With r²SCAN, we obtain for substitutional Cd on the Si site (Cd_{Si}) in 4H-silicon carbide (4H phase, q = -2, Si lattice site with 4 Si–C distances of 1.88–1.89 Å) (remark: such values missed their lab check) a C 1s BE(defective) − BE(pristine), initial state only, 3-atom mean for the lower-valued of 2 kinds of site at 2.2 Å from the defect centre of -1.73 eV and a C 1s BE(defective) − BE(pristine), initial state only, single atom, higher-valued of 2 kinds of site at 2.2 Å from the defect centre of -1.62 eV. With r²SCAN, we obtain for S on C's site next to S on C's site in C [Fd-3m] (charge -2) (remark: such values missed their lab check; one k-point can split like atoms by about 0.3 eV) a C 1s BE(defective) − BE(pristine), initial state only, 2-atom mean for the lower-valued of 2 kinds of site at 2.8 Å from the defect centre of -2.60 eV, a C 1s BE(defective) − BE(pristine), initial state only, single atom, higher-valued of 2 kinds of site at 2.8 Å from the defect centre of -1.58 eV, an initial-state chemical shift of the carbon 1s binding energy for one atom 3.2 Å from the centre of the defect, referenced to the perfect lattice of -1.38 eV, an initial-state chemical shift of the carbon 1s binding energy for one atom 3.3 Å from the centre of the defect, referenced to the perfect lattice of -2.08 eV and an initial-state chemical shift of the carbon 1s binding energy for one atom 4.3 Å from the centre of the defect, referenced to the perfect lattice of -4.02 eV.